Task: estimate the r2SCAN result for the (2 2 1) surface of Fe3Co [P4/mmm].
Answer: vacuum work function 4.23 eV

Q: What does r2SCAN give for the (332) surface of Cr2B [I4/mcm] (no spin)?
A: The vacuum work function is 4.69 eV.
In experiments on Cr2B (phase not stated), the work function is 2.46 eV (thermionic emission).

Q: What does r2SCAN+rVV10 give for the (0 0 1) surface of Ge34Sb5 [P-1]?
A: The vacuum work function is 4.72 eV.

Q: What does r2SCAN give for the (2 1 1) surface of SrAu4Zn2 [I4/mmm]?
A: The vacuum work function is 3.76 eV.

Task: estimate the r2SCAN result for the (10-13) surface of LaPt2Al [P6_3/mmc].
Answer: vacuum work function 3.53 eV

Q: What does r2SCAN give for the (1 0 1) surface of CaAu [Pnma]?
A: The vacuum work function is 2.56 eV.

Q: What does r2SCAN give for the (11-20) surface of Zr3V2Si3C [P63/mcm]?
A: The vacuum work function is 4.39 eV.

Task: estimate the r2SCAN result for the (0 0 1) surface of Co4NiPt [C2].
Answer: vacuum work function 4.93 eV

Q: What does r2SCAN give for the (0001) surface of Ta8Nb4N11 [R-3m]?
A: The vacuum work function is 4.91 eV.

Q: What does PBEsol give for the (1 1 2) surface of Cr4ZrN5 [I4/m]?
A: The vacuum work function is 3.90 eV.

Task: estimate the r2SCAN result for the (0001) surface of YbAgSn [P-6m2].
Answer: vacuum work function 2.78 eV

Task: estimate the r2SCAN+rVV10 result for the (1 1 0) surface of Na2Sr5Ca4Sn3O4 [Cmmm].
Answer: vacuum work function 2.33 eV

Task: estimate the r2SCAN result for the (1 1 1) surface of CrB-type NiB (spin-restricted).
Answer: vacuum work function 5.28 eV

Q: What does r2SCAN give for the (140) surface of Li2MgNi2CuAs3 [Amm2] (no spin)?
A: The vacuum work function is 4.38 eV.

Task: estimate the r2SCAN result for the (0 0 1) surface of Y2Ru2Sn [Immm].
Answer: vacuum work function 2.48 eV

Q: What does r2SCAN+rVV10 give for the (1 0 0) surface of Sb3TeSe3 [I-43m]?
A: The vacuum work function is 4.17 eV.

Task: estimate the r2SCAN result for the (10-13) surface of Ta3C2 [P-3m1].
Answer: vacuum work function 3.84 eV

Q: What does r2SCAN give for the (1 2 3) surface of La6Rh5 [Pnnm]?
A: The vacuum work function is 2.94 eV.

Task: estimate the r2SCAN result for the (0 4 1) surface of Pd5Cu2Ge [Pbam].
Answer: vacuum work function 4.90 eV

Task: estimate the r2SCAN result for the (301) surface of YOsIr [Imma].
Answer: vacuum work function 3.58 eV

Task: estimate the r2SCAN result for the (10-13) surface of TiPd3 [P6_3/mmc].
Answer: vacuum work function 4.56 eV

Task: estimate the r2SCAN result for the (3 0 1) surface of Ir3Si4 [Pnma].
Answer: vacuum work function 5.03 eV

Q: What does r2SCAN give for the (010) surface of Cr2GeO6 [Pmn21]?
A: The vacuum work function is 8.00 eV.

Task: estimate the r2SCAN result for the (2 1 0) surface of La3GaN [Pm-3m].
Answer: vacuum work function 2.50 eV